[transition-state theory on rev-vdW-DF2 with r2SCAN+rVV10's prefactor] a single Cl adatom on bare InAs(110) (remark: the same calculation in r2SCAN+rVV10 missed its lab check on barriers): rate per path of hopping in the easiest direction (25 °C) = 2.7e+07 s⁻¹, rate per path of hopping in the easiest direction (100 °C) = 2.4e+08 s⁻¹, rate per path of hopping in the easiest direction (250 °C) = 2.9e+09 s⁻¹, rate per path of hopping in the easiest direction (400 °C) = 1.2e+10 s⁻¹
[transition-state theory on rev-vdW-DF2] Rh/β-Mo2N(001) (single adatom, clean surface) (remark: the same calculation in r2SCAN+rVV10 missed its lab check on barriers): rate per path of hopping in the easiest direction (25 °C) = 7.9e-07 s⁻¹, rate per path of hopping in the easiest direction (100 °C) = 0.0035 s⁻¹, rate per path of hopping in the easiest direction (250 °C) = 51 s⁻¹, rate per path of hopping in the easiest direction (400 °C) = 10000 s⁻¹
[transition-state theory on rev-vdW-DF2 with r2SCAN+rVV10's prefactor] Pd on 1L 1T-PtSe2 (one adsorbed atom) (remark: the same calculation in r2SCAN+rVV10 missed its lab check on barriers): rate per path of hopping in the easiest direction (25 °C) = 1e+09 s⁻¹, rate per path of hopping in the easiest direction (100 °C) = 4.5e+09 s⁻¹, rate per path of hopping in the easiest direction (250 °C) = 2.4e+10 s⁻¹, rate per path of hopping in the easiest direction (400 °C) = 6.1e+10 s⁻¹
[transition-state theory on HSE06//r2SCAN+rVV10 with r2SCAN+rVV10's prefactor] H on 1L 1T-ZrS2 (one adsorbed atom) (remark: the same calculation in r2SCAN+rVV10 missed its lab check on barriers; the program warned about an electronic state; may depend on the cell and k-mesh): rate per path of hopping in the easiest direction (25 °C) = 640 s⁻¹, rate per path of hopping in the easiest direction (100 °C) = 69000 s⁻¹, rate per path of hopping in the easiest direction (250 °C) = 1.5e+07 s⁻¹, rate per path of hopping in the easiest direction (400 °C) = 2.9e+08 s⁻¹